First-principles data

crystal; symmetry; case; functional; ε_s
NaLiNb2O6; R3; at 6 GPa; PBEsol; 40